Simulation summary

| compound | case | functional | remark | ⁷⁵As NQCC [MHz] | net unpaired spin inside the atomic Voronoi polyhedron [electrons] |
|---|---|---|---|---|---|
| hexagonal gallium mononitride | nearest-neighbor As(N)–F(N) pair, charge +1, spin 1/2, about C1 symmetry, nucleus: As with 4 Ga at 2.27 to 2.31 Å, part of the defect, 2.28 Å from the atom with the most spin | r2SCAN on HSE06 geometries | this charge is never the stable one | 40.4 | 0.026 |